First-principles data

Compound & System & Functional & Remark & Result \\
\hline
gas-phase abstraction Ru(cymene)(chd) + OH → Ru(cyclo[C(C(CH3)2)CHCHC(CH3)CHCH])(chd) + H2O & chd: 1,3-cyclohexadiene, cymene: p-cymene & r²SCAN-D4//ωB97X-D3(BJ) & the same calculation in ωB97M-V missed its lab check on transition metals' reaction enthalpies & ΔHr(T = 298 K) -137.1 kJ mol⁻¹ \\
gas-phase reaction AlBr3 → AlBr2 + Br & - & r²SCAN+rVV10//PBE0-D3(BJ) & not checked against measurements & ΔHr(T = 298 K) 400.4 kJ mol⁻¹ \\
gas-phase ligand exchange between AlH(CH3)2 and Zn(C2H5)2 to form AlH(C2H5)(CH3) and Zn(C2H5)(CH3) & - & PW6B95-D3(BJ)//ωB97X-D3(BJ) & not checked against measurements & ΔHr(T = 298 K) -2.6 kJ mol⁻¹ \\
gas-phase reaction Mo(OtBu)6 + NH3 → Mo(NH2)(OtBu)5 + tBuOH & - & PBE0-D3(BJ) & not checked against measurements & 298 K reaction enthalpy 37.4 kJ mol⁻¹; reaction entropy change at 298 K, 1 bar 42 J/(mol K) \\
gas-phase oxidative addition Ir(C2H4)(acac) + H2 → IrH2(C2H4)(acac) & acac: acetylacetonate & PBE0-D3(BJ)//ωB97X-D3(BJ) & the same calculation in ωB97M-V missed its lab check on transition metals' reaction enthalpies & ΔHr(T = 298 K) -180.2 kJ mol⁻¹ \\
gas-phase oxidative addition RhCp(CO) + SiH2Cl2 → Rh(SiH2Cl)CpCl(CO) & - & PW6B95-D3(BJ)//ωB97X-D3(BJ) & the same calculation in ωB97M-V missed its lab check on transition metals' reaction enthalpies & ΔHr(T = 298 K) -144.1 kJ mol⁻¹ \\
homogeneous gas reaction MoF5 + SiCl2 → Mo(SiCl2F)F4 (bond insertion) & - & PBE0-D3(BJ)//ωB97X-D3(BJ) & the same calculation in ωB97M-V missed its lab check on transition metals' reaction enthalpies & ΔHr(T = 298 K) -206.6 kJ mol⁻¹ \\
the gas-phase reaction Cu(hfac)2 → Cu(hfac)(CF3) + CF3C(O)CHCO & hfac: hexafluoroacetylacetonate & rev-vdW-DF2//PBE0-D3(BJ) & not checked against measurements & ΔHr(T = 298 K) 203.7 kJ mol⁻¹ \\
gas-phase reaction Al(CH3CH(CH2)CH3)F2 → Al(CH3CH(CH2)CH3)F + F & - & CCSD(T)//PBE0-D3(BJ) & not checked against measurements & ΔHr(T = 298 K) 663.4 kJ mol⁻¹ \\
the gas-phase reaction Hf(CH3O)3Cp + cyclo[OSiH2OSiH2OSiH2] → Hf(OSiH2OSiH2OSiH2(cyclo[CHCHCHCHCH]))(CH3O)3 & second reactant: a molecular model of a siloxane ring of three Si; surface modeled: silica & r²SCAN-D4//ωB97X-D3(BJ) & not checked against measurements; the new group bends back onto the metal, which a surface may not allow & ΔHr(T = 298 K) 25.8 kJ mol⁻¹ \\
gas-phase reaction MoH2Cp2 → MoH2Cp + Cp & - & ωB97M(2)//PBE0-D3(BJ) & not checked against measurements; far from the other functionals; a ground state's spin is unsure & ΔHr(T = 298 K) 544.6 kJ mol⁻¹ \\
the gas-phase reaction Cu(iPr-amd) → Cu + iPr-amd & iPr-amd: N,N'-diisopropylacetamidinate & optB88-vdW//PBE0-D3(BJ) & not checked against measurements & ΔHr(T = 298 K) 248.7 kJ mol⁻¹ \\
the gas-phase insertion SiH4 + SiH2 → Si2H6 & - & PW6B95-D3(BJ)//ωB97X-D3(BJ) & - & ΔHr(T = 298 K) -232.4 kJ mol⁻¹ \\
the gas-phase reaction Si(CH3)3(OCH3) + Si(OH)(NH2)3 → Si(CH3)3(OSi(NH2)3) + CH3OH & second reactant: a molecular model of a silanol on nitride; surface modeled: silicon nitride & PW6B95-D3(BJ)//ωB97X-D3(BJ) & not checked against measurements & ΔHr(T = 298 K) -21.5 kJ mol⁻¹ \\
the gas-phase insertion TiF4 + SiCl2 → Ti(SiCl2F)F3 & - & PBE0-D3(BJ)//ωB97X-D3(BJ) & the same calculation in ωB97M-V missed its lab check on transition metals' reaction enthalpies & ΔHr(T = 298 K) -90.1 kJ mol⁻¹ \\
the gas-phase reaction CH3CH2CH2CH3 → CH3CHCHCH3 + H2 & - & ωB97M(2)//PBE0-D3(BJ) & not checked against measurements & ΔHr(T = 298 K) 121.5 kJ mol⁻¹ \\
gas-phase reaction Pt(CH3)2(cod) → Pt(CH3)(cod) + CH3 & cod: 1,5-cyclooctadiene & ωB97M(2)//PBE0-D3(BJ) & not checked against measurements & ΔHr(T = 298 K) 309.2 kJ mol⁻¹ \\
the gas-phase abstraction Al(CH3)3 + Cl → Al(CH2)(CH3)2 + HCl & - & PBE0-D3(BJ)//ωB97X-D3(BJ) & - & ΔHr(T = 298 K) -23.7 kJ mol⁻¹ \\
gas-phase silylation reaction SiH2Cl2 + Si2H6 → SiH3SiHCl2 + SiH4 & - & CCSD(T)//ωB97X-D3(BJ) & not checked against measurements & ΔHr(T = 298 K) 1.3 kJ mol⁻¹ \\
gas-phase reaction Si(CH3)3(OH) → Si(CH3)2(OH) + CH3 & - & optB88-vdW//PBE0-D3(BJ) & not checked against measurements & ΔHr(T = 298 K) 366.7 kJ mol⁻¹ \\
gas-phase reaction Zr(tBu)(OMe)3 → ZrH(OMe)3 + Me2C=CH2 & - & r²SCAN-D4//PBE0-D3(BJ) & not checked against measurements & 298 K reaction enthalpy 97.8 kJ mol⁻¹ \\
vapor-phase oxidative addition (OA) step IrCl(CO)3 + H2O → IrH(OH)Cl(CO)3 & - & r²SCAN-D4//ωB97X-D3(BJ) & the same calculation in ωB97M-V missed its lab check on transition metals' reaction enthalpies & ΔHr(T = 298 K) 44.1 kJ mol⁻¹ \\
gas-phase reaction cyclo[C(CH3)CH2CH2CHCHCH] → cyclo[C(CH2)CH2CHCHCHCH] + H2 & - & r²SCAN-D4//PBE0-D3(BJ) & not checked against measurements & ΔHr(T = 298 K) 113.9 kJ mol⁻¹ \\
gas-phase reaction Zn(NiPr2)2 → Zn(NHiPr)(NiPr2) + propene & - & ωB97M(2)//PBE0-D3(BJ) & not checked against measurements & 298 K reaction enthalpy 80.6 kJ mol⁻¹ \\